α-cristobalite SiO₂(101) surface with 4.9 single silanol groups per nm², band of the O-H stretch of weakly hydrogen-bonded OH bonded to Si (2 modes per cell) at the reacting site after the step O-H* + SiMe3(NMe2) → O-SiMe3* + HNMe2, cell covering 1.6 square nanometres by HSE06-D3(BJ) (remark: such values missed their lab check in r2SCAN+rVV10; the product may have lower forms) -> harmonic wavenumber (intensity-weighted mean) 3843 cm-1